## W2Mo2GeSi7 (space group Pm)
BLYP results
density of states within about 0.4 eV of the Fermi energy: 0.134 states/eV per atom

## PbZrSn2O8 (space group Cmm2, No. 35)
DFT-PBEsol results
average distance d_avg from Zr to the 6 nearest atoms: 2.097 Å

## WMoSe2Te2 (space group Pm, No. 6), two-dimensional crystal, 1 monolayer
rev-vdW-DF2 results
ionization energy: 5.1 eV

## In3Te4 (space group R-3m, No. 166)
optB88-vdW results
density of states within about 0.4 eV of the Fermi energy: 0.263 states/eV per atom